Calculated properties

amorphous InGaZnO4 (a-InGaZnO4), In atom (bonded to 6 O; 2.96 Å from the defect) at an O vacancy holding two H (charge +2; as one H on metal and a hydroxyl; the missing O was bonded to 2 In, 1 Ga and 1 Zn; nearest metals In at 2.0 Å, Zn at 2.1 Å, Ga at 2.3 Å, In at 2.8 Å and Zn at 3.2 Å); LAK on r²SCAN geometries (remark: such values missed their lab check, which had only other elements; a learned potential made the glass); ¹¹⁵In nuclear quadrupole coupling constant (C_Q) -141 MHz